With r²SCAN, we obtain for orthorhombic ordered PbZr$_{0.5}$Hf$_{0.5}$O$_3$ (#25) (-1% (001) biaxial strain) a lattice constant a of 4.083 Å, a lattice constant b of 8.170 Å, a lattice constant c of 4.275 Å, a density of 9.084 g/cm³, a mean distance to the nearest neighbour of 2.125 Å and a shortest distance from Zr to its first shell of neighbours of 1.975 Å.